Calculated properties

Task: estimate the r2SCAN on r2SCAN+rVV10 geometries result for a surface Hf atom (bonded to 6 O, and to O of the adsorbate; 1.4 Å below the adsorbate-free surface's top heavy atom; one of 2 alike) beside reacted EtCOOH (split into C3H5O2 (on Hf) and H (on O)) on clean monoclinic HfO2(-111) slab (coverage 0.76 per nm²) (remark: other products may be lower).
Answer: Bader charge on Hf in the ground state 2.65 e, q_Bader(Hf) with the core hole (hole charge included) 2.79 e and range of initial-state Hf 4f7/2 core-level shifts among like atoms (max − min) 0.19 eV